Calculated properties

According to DFT (PBE), Co$_4$SbAs$_3$S$_4$ in R3 (remark: doubtful: it includes the strain energy of another functional's geometry) has a CoSbS–CoAsS mixing energy (P213 endmembers as reference) of 18.86 meV/atom.